At the r2SCANh level, monoclinic Zn2NiTa2O8 [C2/c, no. 15] shows a band gap by r2SCANh of 4.28 eV and an excess of the least direct gap over the band gap by r2SCANh of 0.17 eV.